Computed values

compound & space group & theory & result \\
\hline
SnHg$_2$GeAsP$_3$ & P1 & DFT-r2SCAN & crystallographic density D$_x$ 6.408 g/cm3; average nearest-neighbor distance ⟨d$_{NN}$⟩ 2.433 Å; a-axis lattice constant 5.866 Å; b lattice parameter 5.891 Å; unit-cell parameter c 7.038 Å; average distance from As to its 4 nearest neighbors 2.594 Å \\
SrBiO$_3$ (strontium bismuth oxide) & C2/m & DFT-HSE06 & crystallographic density D$_x$ 7.365 g/cm3; average nearest-neighbor distance ⟨d$_{NN}$⟩ 2.205 Å; a-axis lattice constant 10.35 Å; b lattice parameter 6.044 Å; unit-cell parameter c 6.042 Å; conventional-cell β 124.7 ° \\